DFT results

r2SCAN+rVV10 run on C7H12O4 in P-1, No. 2 finished: splitting of the top two valence bands = 0.00 eV
r2SCAN run on Zr2TiGa in P4/mmm finished: normalized volume derivative of the magnetic moment, (V/M)(dM/dV) = 1.01, inverse volume compressibility = 101 GPa
r2SCAN run on Mn2Pd5Pt5 in C2/m, No. 12 finished: per-atom electron population of the occupied Mn(3d) states = 5.4, occupied Mn 3d band centre relative to EF = -2.88 eV, per-atom electron population of the occupied Pd(4d) states = 9.3, occupied Pd 4d band centre relative to EF = -2.83 eV, per-atom electron population of the occupied Pt(5d) states = 9.0, occupied Pt 5d band centre relative to EF = -3.16 eV
r2SCAN+U+rVV10 run on RbTl2VCl5 in Immm, No. 71 finished: heat of formation = -1.55 eV per atom
r2SCAN+rVV10 shifted to the HSE06 gap run on KLaCdCl6 in P-31c, No. 163 finished: RI at 589 nm (polarization ⊥ c) = 1.73, c-axis refractive index at 589 nm = 1.70
r2SCAN run on ZrCuAuAl in P63mc finished: bulk resistivity times mean free path along the axis where the product is largest = 19.4 ×10⁻¹⁶ Ω m²
r2SCAN run on Ti2SbS in R3m finished: absolute value of the nuclear quadrupole coupling constant of sulfur = 1.43 MHz, maximum sulfur nuclear quadrupole resonance (NQR) frequency = 0.714 MHz
r2SCAN run on CrNi2Pd6 in Fmmm finished: atomic volume = 13.9 Å³/atom
r2SCAN run on Na3Tl3PdO8 in R-3m, No. 166 finished: average net Bader charge per Na atom = 0.88 e, average net Bader charge per Tl atom = 1.51 e, average net Bader charge per Pd atom = 1.47 e, average net Bader charge per O atom = -1.08 e
r2SCAN+rVV10 run on C14H12Cl2N2 in P21/c, No. 14 finished: effective mass of electrons along the crystallographic b axis = 3.2 m₀, electron effective mass along an axis tilted 25 degrees from [101] = 8.1 m₀, electron effective mass along an axis tilted 16 degrees from [10−1] = 46 m₀
r2SCAN run on Hf5MoRu4 in P4/mmm, No. 123 finished: average net Bader charge per Hf atom = 1.47 e, average net Bader charge per Mo atom = -1.08 e, average net Bader charge per Ru atom = -1.57 e
HSE06 run on Bi16O25 in I-42m, No. 121 finished: calculated band gap in the presence of spin-orbit coupling = 0.55 eV